DFT results

Ba2SrAl2As4 (#2), neutral missing barium atom, 36-atom supercell; r²SCAN; largest displacement of a host atom 0.229 angstrom
Ga4PAs3 (Pm), neutral As interstitial, 32-atom cell; SG4; theoretical energy of the lowest unoccupied state relative to the highest occupied state 0.000 eV
NaAlSi(100) surface (#129), slab thickness = 10.3 Å; DFT-LDA; E_surf 0.8 J m⁻²
TiFePd4 (#65), neutral missing titanium atom, 36-atom supercell, elemental reference states; HSE (remark: doubtful: it includes the strain energy of another functional's geometry); ΔEf 2.9 eV
RuBi2O6 (#12); r2SCAN+SOC; density of states N(E) averaged over approximately EF ± 0.4 eV 0.281 states/eV per atom
Sc4InBiO (#11), neutral missing oxygen atom, 28-atom supercell, elemental reference states; r²SCAN; ΔEf 6.2 eV
Ni2CuSb(110) surface (#225), slab thickness = 4.2 Å; HSE12s+SOC; theoretical band gap Eg 0.0 eV
V2Ru2Ga(001) surface (#63), slab thickness = 8.3 Å; r²SCAN; E_surf 2.5 J m⁻²
Fe4Co3, slab model of the (001) surface, parent-cubic {100} orientation, thickness of about 10 Å, with replacement of the outermost iron by ruthenium; PBEsol+SOC; total magnetic moment per atom 1.8 Bohr magnetons per atom
BaY4In5 (P4/mmm), (110) surface, 5.3 Å film; r²SCAN; vacuum work function 3.3 eV
RuFeIr3 (C2/m), (001) surface, 10.2 Å film; GGA-PBEsol; total magnetic moment per atom 0.3 Bohr magnetons per atom
Ti3Pd5 (#72), neutral missing titanium atom (next to 10 Pd and 2 Ti), 32-atom supercell, Pd-rich conditions; r²SCAN; ΔEf 0.8 eV
Sr2Zn6Ga3 (P-62m), (10-10) surface, 20.0 Å film; r²SCAN; vacuum work function 3.2 eV
Hf9BiSi5 (#38), dopant pair: middle; HSE; density of states N(E) averaged over approximately EF ± 0.4 eV 0.441 states/eV per atom
YCuMnTe3 (#63); rVV10; bulk modulus B 26 GPa
Zn2GeSi2O8 (#12), antimony dopant on a silicon site, 10% Sb substitution; r2SCAN+D3(BJ)-ATM; net μ_spin per cell 1 μB; largest on-site spin moment 0.216 μB
Ta2NbSbO10 (#8), neutral missing oxygen atom (site 1 of 8), 28-atom supercell; GGA-PBEsol; mean outward relaxation of the nearest neighbours around the defect -0.009 angstrom; largest displacement of a host atom 0.443 angstrom
TiPdSi(110) surface (#62), slab thickness = 6.4 Å; r2SCAN+D3(BJ) (remark: doubtful: it includes the strain energy of another functional's geometry); E_surf 2.6 J m⁻²
Li2CdGe (#225), neutral cadmium antisite on the lithium site, 32-atom supercell; r²SCAN; mean outward relaxation of the nearest neighbours around the defect 0.129 angstrom; largest displacement of a host atom 0.154 angstrom
HfZr3N2 (#38); GGA-PBEsol; volume 16 Å³ per atom
GaAlP2 (C2), neutral Al vacancy (site 1 of 4), 32-atom cell, from the pure elements; PET-OMat-S (machine-learned potential); ΔEf 4.8 eV
TaAs2(100) surface (#139), slab thickness = 10.2 Å; GGA-PBEsol; density of states N(E) averaged over approximately EF ± 0.2 eV 0.712 states/eV per atom
Ti2SnO6(11-20) surface (#162), slab thickness = 10.0 Å; rigid-ion Morse (force field); E_surf 1.7 J m⁻²
Sc4IrZn3 (#123), neutral scandium antisite on the zinc site (site 1 of 3), 32-atom supercell, elemental reference states; GGA-PBEsol; ΔEf 1.9 eV